Simulation summary

a free-standing (0001) film of 6 cation layers cut from wurtzite (P63mc) AlN (2×2 cell, with 2 × (F⁻ added on the positive face and H⁺ added on the negative face) per 33 Å² cell) was studied in one-shot HSE06 on r2SCAN+rVV10 orbitals and geometries (remark: this method missed its lab check; sensitive to the arrangement of H; the k-mesh can miss a band edge), where its ionisation energy (from the bulk band edge, polarization's positive face) equals 8.42 eV and its ionisation energy (from the bulk band edge, polarization's negative face) equals 7.91 eV.

a Ga vacancy near the interface of Al2O3 on GaN(0001) (6.1 Å into the GaN from interface 1, the Ga face, (0001), of GaN against Al2O3, at a site bonded to 4 N) was studied in HSE (remark: one site in one model; the defect moves or rebonds away from this site; this method missed its lab check), where its isotropic N-14 hyperfine coupling of the atom with the most spin (charge state +2) equals 54.1 MHz.

A tellurium–vacancy defect pair (Te_Si–V_Si) in Si (silicon) (charge -1, spin 1/2, about Cs symmetry, nucleus: Si with 4 Si at 2.36 to 2.41 Å, 2.41 Å from the atom with the most spin, mean of 2 alike) was studied in PBEsol on HSE06 geometries, where its net spin on the atom (in its Voronoi cell) equals 0.048 electrons.

Within r2SCAN ΔSCF on r2SCAN+rVV10 geometries, a C atom (bonded to H and 2 C, and to Co of the surface; one of 3 alike) of intact adsorbed benzene on adsorbate-free Co(0001) (adsorbed at an areal density of 1.19/nm²) (remark: not checked against measurements) is found to have a core-level C 1s binding-energy shift (relative to C bonded to H and 2 C in gaseous C6H6, after adding the adsorbate-free surface's work function) of -1.07 eV, an initial-state part of the C 1s shift (relative to C bonded to H and 2 C in gaseous C6H6, after adding the adsorbate-free surface's work function) of 1.95 eV and a final-state (screening) part of the C 1s shift (relative to C bonded to H and 2 C in gaseous C6H6, after adding the adsorbate-free surface's work function) of -3.02 eV.

the S-doped (11-23)[1-100] symmetric tilt GB in hcp Ru (energetically preferred interstitial position, 0.83 nm² of boundary area per solute atom) was studied in r²SCAN (remark: this method missed its lab check), where its segregation energy from a substitutional site in bulk Ru (negative if bound) equals -2.09 eV.

rutile TiO2 with 1 Ti replaced by In and 1 by Ta in a supercell of 8 formula units (most stable of the configurations tested, unstressed, monoclinic Cm, axes as in ideal rutile with a ≤ b) was studied in DFT-LDA (remark: not checked against measurements; functionals give different space groups), where its lattice constant a equals 4.618 Å, its lattice constant b equals 4.618 Å, its lattice constant c equals 2.977 Å, its volume per formula unit equals 31.75 Å³ and its largest deviation of a cell angle from 90° equals 0.4 degrees.

Within rev-vdW-DF2//r2SCAN+rVV10, SiMe4 adsorbed on Ge(100)-(2×1), with one Cl on each dimer atom (molecular adsorbate, areal density 0.78 nm⁻²) (remark: not checked against measurements) is found to have an adsorption energy (negative if bound) of -0.25 eV.

A C atom (bonded to H and 2 C) of intact adsorbed hexafluoroacetylacetone (enol) on a-HfO2 (6.7 OH/nm²) (adsorbed at an areal density of 0.84/nm²) was studied in HSE06 ΔSCF on r2SCAN+rVV10 geometries (remark: its lab check passed, but had no case like this; one small patch, and a learned potential made the glass; at best metastable, as a reacted form is lower; a bond of the surface opens), where its core-level C 1s binding energy (from the vacuum level of the adsorbate-free surface, calibrated to one measured line) equals 289.56 eV.

A nitrogen–copper defect pair (N_O–Cu_i) in alpha-quartz silica (charge +2, spin 1, about C1 symmetry, nucleus: O with 2 Si at 1.66 to 1.67 Å and 1 Cu at 2.21 Å, 3.33 Å from the atom with the most spin) was studied in r2SCAN on HSE06 geometries (remark: in a test radical the isotropic part was over 25% off the all-electron value), where its isotropic ¹⁷O hyperfine coupling a equals -17.4 MHz and its axial ¹⁷O hyperfine coupling b (A∥ = a + 2b) equals -5.76 MHz.

Within r2SCAN+rVV10, a vacancy of O at the head-to-tail 90° domain wall on (101) in tetragonal PbTiO3 (defect charge +2, position (0.5, 0, 0.5) in the cell of the nonpolar reference structure, wall area per defect 89 Å²) (remark: not checked against measurements; the periodic cell distorts the wall's potential step; uncorrected for its images' field, which can attract the wall) is found to have a binding energy to the wall (positive if they attract) of 0.236 eV and a size of its energy difference between the two domains of 0.001 eV.

Within GGA-PBEsol, Nb (niobium) in Im-3m (shear plane (110), shear direction [1-11], remaining stresses zero) is found to have a true shear stress (at 1.4% shear strain) of 0.50 GPa, a true shear stress (at 2.4% shear strain) of 0.73 GPa, a true shear stress (at 3% shear strain) of 0.79 GPa, a true shear stress (at 3.5% shear strain) of 0.83 GPa, a true shear stress (at 5.2% shear strain) of 1.42 GPa and a true shear stress (at 7% shear strain) of 2.25 GPa.

Within DD-RSH-CAM, a boron interstitial (B_i) in YAG (YAG) (remark: a lower state may be missing; a charge may not be stable; this method missed its lab check on levels) is found to have a zero phonon line (hole capture at charge 0) of 6.74 eV, a relaxation energy (hole capture at charge 0) of 1.37 eV, a mean phonon energy (hole capture at charge 0) of 88 meV, a lower bound on the Huang Rhys factor (hole capture at charge 0) of 15.6, a classical barrier to nonradiative capture (hole capture at charge 0) of 5.26 eV and an emission peak if radiative (hole capture at charge 0) of 5.37 eV.

An O atom (bonded to 1 In and 2 Ga; 2.75 Å from the defect) at an O vacancy holding one H (charge -1; as H on metal; the missing O was bonded to 2 In and 1 Ga; nearest metals In at 1.9 Å, Ga at 1.9 Å, In at 2.1 Å, Zn at 3.9 Å and Zn at 3.9 Å) in low-density amorphous InGaZnO4 (5.53 g/cm³) was studied in r²SCAN (remark: not checked against measurements; a learned potential made the glass; metals trap two of the electrons, and in HSE06 such forms are almost never as stable as charge +1; without the cell's charged background, about 0.2 eV higher per unit of positive charge; with the core hole its sign may differ), where its initial-state O 1s binding-energy shift (relative to its element's mean in the defect-free film) equals -0.11 eV and its initial-state O 1s binding-energy shift (relative to the same atom without the defect) equals -0.24 eV.

Y on Hf's site next to a vacancy of O in HfZrO4 in Pc (polar orthorhombic phase, Hf and Zr in alternate (001) planes, charge +1, on the O site with 2 Hf at 2.04 to 2.13 Å and 1 Zr at 2.17 Å) was studied in r²SCAN (remark: such values missed their lab check), where its initial-state O 1s binding-energy shift from the perfect crystal (one atom 3.0 Å from the defect's centre) equals 0.27 eV, its initial-state O 1s binding-energy shift from the perfect crystal (one atom 3.1 Å from the defect's centre) equals 0.18 eV, its initial-state O 1s binding-energy shift from the perfect crystal (one atom 3.2 Å from the defect's centre) equals 0.55 eV, its initial-state O 1s binding-energy shift from the perfect crystal (one atom 3.3 Å from the defect's centre) equals 0.06 eV, its initial-state O 1s binding-energy shift from the perfect crystal (one atom 3.4 Å from the defect's centre) equals 0.21 eV and its initial-state O 1s binding-energy shift from the perfect crystal (one atom 3.5 Å from the defect's centre) equals 0.14 eV.

an anatase TiO2 supercell of 16 formula units with 1 Ba and 2 Ta substituting for Ti (stress-free P1 cell, most stable atomic arrangement found, axes from the ideal anatase lattice (a ≤ b), evaluated for a single domain at 0 K with strain clamped) was studied in GGA-PBEsol (remark: the same calculation in r2SCAN+rVV10 missed its lab check; the cell is polar, so this may be a frozen ferroelectric's response), where its permittivity between fields of ±1 MV/cm (along b) equals 49.4, its polarization induced by 1 MV/cm (along b, in the stiffer sense) equals 4.14 μC/cm², its energy density stored at 1 MV/cm (along b, in the stiffer sense) equals 2.03 J/cm³, its polarization induced by 1 MV/cm (along b, in the softer sense) equals 4.43 μC/cm² and its energy density stored at 1 MV/cm (along b, in the softer sense) equals 2.22 J/cm³.

Within r2SCAN+rVV10, Sc-doped monoclinic Hf0.5Zr0.5O2 (P21/c) with Sc on 6.25% of cation sites and charge-compensating vacancies on 1.56% of O sites (0% biaxial strain relative to the polar phase's (111) plane, lowest-energy orientation for this phase, one Hf15Zr15Sc2O63 SQS cell) (remark: the monoclinic phase is strongly distorted) is found to have an effective coordination number of Sc of 5.7, a mean bond length of Sc of 2.123 Å, an effective coordination number of Hf of 6.2, a mean bond length of Hf of 2.113 Å, an effective coordination number of Zr of 6.2 and a mean bond length of Zr of 2.131 Å.

the gas-phase reaction Al(CH2CHCH2)Cl2 → Al(CH2CHCH)Cl + HCl was studied in r2SCAN-D4//PBE0-D3(BJ) (remark: the same calculation in ωB97M-V missed its lab check on main-group barriers; the saddle lies below the separated products), where its activation enthalpy at 298 K (one step) equals 218.7 kJ/mol.

An O atom (bonded to 1 In and 3 Zn; 3.67 Å from the defect) at interstitial H (charge +1; as a hydroxyl; nearest metals Zn at 2.5 Å, Zn at 2.6 Å, In at 2.6 Å, In at 2.6 Å and In at 2.8 Å) in amorphous oxide with a metal composition of In:Ga:Zn = 5:1:6 was studied in LAK on r2SCAN geometries (remark: such values missed their lab check; a learned potential made the glass), where its quadrupole coupling C_Q of ¹⁷O equals -3.55 MHz.

Within ωB97X-D3(BJ), the transition state of the gas-phase oxidative addition Ir(acac)(CO) + CH4 → IrH(acac)(CH3)(CO) (singlet path, step 2 of 2; acac: acetylacetonate) is found to have a magnitude of the imaginary frequency of 564 cm-1 and a total Hirshfeld charge on the first reactant's atoms of -0.07 e.

Within ωB97M-V without VV10//ωB97X-D3(BJ), gaseous Ge(OH)(dmap) (name: (1-dimethylamino-2-propoxo)(hydroxo)germanium) is found to have a dipole moment of 4.16 D.

an O vacancy–NH complex near the amorphous SiO2/amorphous InGaZnO4 interface (model 2) (distance from interface 2 into the amorphous InGaZnO4: 0.5 Å) was studied in HSE (remark: one site in one model; the passivant doesn't stay bonded at the defect; this method missed its lab check), where its transition level above valence band of amorphous InGaZnO4 (+2/0) equals 1.16 eV.

Within r2SCAN+rVV10, a silicon substitutional on selenium (Si_Se) in wurtzite cadmium selenide (remark: the spin is unsure) is found to have a unpaired electrons (charge +4) of 0.0, a unpaired electrons (charge +3) of 1, a unpaired electrons (charge +2) of 0.0, a unpaired electrons (charge -1) of 1, a local moment on the Si atom (charge +3, in its PAW sphere) of 0.18 μB and a local moment on the Si atom (charge -1, in its PAW sphere) of 0.18 μB.

The reaction HF(g) → HF(surface, split or whole) on hydroxylated monoclinic ZrO2(-111), with 4.5 bridging OH per nm², after adsorbing 3.0 HF per nm² (1.33 nm² cell) was studied in r2SCAN+rVV10 (remark: not checked against measurements; a rebuilt layer, which a real surface needn't reach), where its mean reaction energy (from zero up to this coverage) equals -1.81 eV and its mean reaction energy (from 1.5 per nm² up to this coverage) equals -1.81 eV.

Within LC-ωPBE-D3(BJ)/SMD//B3LYP-D4, acid hydrolysis of the Si–O bond in the SiO2 cluster model Si(OH)2F-OSiH3 by aqueous H3O⁺ (associative pathway, 2 additional explicit waters, etchant concentration 1 mol/L) (remark: this method missed its lab check; the change with temperature is unreliable; probably too high, as the hydronium must stay beside the bond) is found to have a log10 of the Eyring rate per bond in s⁻¹ (80 °C, 1 mol/L of etchant) of -0.7 and a log10 of the Eyring rate per bond in s⁻¹ (160 °C, 1 mol/L of etchant) of 0.2.

Within r2SCAN on r2SCAN+rVV10 geometries, one HCl molecule in hydrogenated a-SiCN containing 39 atom % H (Si36N22C28H54 supercell) (diffusion bottleneck in a single cell, its center 0.98 Å from the closest atom of the guest-free glass, closest contact d(H···H) = 2.05 Å) (remark: not checked against measurements; the glass is a bond-switching model; for the intact gas, which may also react with the glass; the gas reacts beyond the saddle) is found to have a barrier to permeation (highest point of the easiest path through the glass, relative to the free gas) of 1.98 eV and a barrier to diffusion (highest point of the easiest path through the glass, relative to the lowest site) of 2.20 eV.

Within transition-state theory on PBEsol with r2SCAN+rVV10's prefactor, a single Ru adatom on Mo(110) with Ge in a quarter of its top layer (remark: not checked against measurements; the added element's arrangement is assumed; the prefactor is assumed, and may be tenfold off) is found to have a rate per path of exchange with a surface atom (25 °C) of 130000 s⁻¹, a rate per path of exchange with a surface atom (100 °C) of 3.5e+06 s⁻¹, a rate per path of exchange with a surface atom (250 °C) of 1.5e+08 s⁻¹ and a rate per path of exchange with a surface atom (400 °C) of 1.2e+09 s⁻¹.

Within ωB97M-V/SMD//B3LYP-D4 with 12 explicit outer waters, the aqueous equilibrium [HfCl3(OH)(H2O)2] ⇌ [HfCl3(OH)2(H2O)]⁻ + H⁺ (remark: this method missed its lab check; the method's mean absolute error on like measurements is 1.6 log units) is found to have a pKa at 25 °C of 2.9 and a standard Gibbs energy of reaction at 25 °C of 16.5 kJ/mol.

Within BEEF-vdW on rescaled rev-vdW-DF2 geometries, P substituting for one Cu atom at a depth of 5.4 Å in Cu(100) (remark: the same calculation in rev-vdW-DF2 missed its lab check on pure metals) is found to have a substitution energy (P taken from gaseous PH3 minus 3/2 H2, Cu returned to solid Cu) of -0.01 eV.

the prereaction complex for Si(CH3)3(OCH3)(g) + HOSiH2OSiH2OH(g) → Si(CH3)3(OSiH2OSiH2OH)(g) + CH3OH(g) (singlet; second reactant: a molecular model of a pair of neighbouring silanols; surface modeled: silica) was studied in PBE0-D3(BJ)//ωB97X-D3(BJ) (remark: not checked against measurements), where its enthalpy at 298 K relative to the separated reactants equals -50.5 kJ/mol.

Within r2SCAN+rVV10, dichlorobis(cyclopentadienyl)hafnium adsorbed on a full inhibitor layer of acetylacetone (enol) (bound by Hacac → C5H7O2* + ½ H2; 2.7 per nm²) on clean tungsten (110) surface (1.48 nm² of surface per supercell) is found to have a shortest distance from the molecule's Cl to an inhibitor's H of 2.86 Å, a height of the precursor's Hf above the undisturbed layer's top heavy atom of 3.5 Å and a net Bader charge of the adsorbed molecule of 0.01 e.

Within RPBE ΔSCF on r2SCAN+rVV10 geometries, a surface Al atom (bonded to 8 Al, and to O of the adsorbate; 0.1 Å above the adsorbate-free surface's top heavy atom; one of 2 alike) beside reacted MoO2Cl2 (split into ClMo (on Al), 2 × O (on Al) and Cl (on Al)) on adsorbate-free Al(111) (adsorbed at an areal density of 0.91/nm²) (remark: its lab check passed, but had no case like this; other products may be lower) is found to have a core-level Al 2p3/2 binding energy (from the Fermi level, calibrated to one measured line) of 73.20 eV and a core-level Al 2p3/2 binding-energy shift (relative to the substrate's own line) of 0.55 eV.

CH3OH on F-precovered Ir(111) (11.6 F/nm²) (slab area 1.03 × 10⁻¹⁴ cm² per cell) was studied in r2SCAN+rVV10//rev-vdW-DF2 (remark: the same calculation in rev-vdW-DF2 missed its lab check on clean surfaces), where its adsorption energy (negative if bound) equals -2.25 eV and its change in adsorption energy from the clean surface (positive if weaker) equals -1.35 eV.